DFT results

Crystal & Space group & Functional & Shear modulus [GPa] & Young's modulus [GPa] \\
\hline
Cu2BeSiSe4 & Pmn21 & r²SCAN & 37 & 95 \\